| crystal | symmetry | method | remark | result |
|---|---|---|---|---|
| Cd3GeN | Pm-3m | MS2 | - | volume 18.8 Å³/atom |
| Au2AgIn | P4/mmm | DFT (PBEsol) | doubtful | phonon-limited resistivity at 300 K 9.5 μΩ cm |